formula & system & theory & remark & refractive index & birefringence & observed \\
\hline
LiF & based on the r²SCAN-rVV10 crystal structure & r²SCAN & of the electrons alone, at long wavelengths & 1.41 & 0.000 & refractive index = 1.392 (single crystal, visible) \\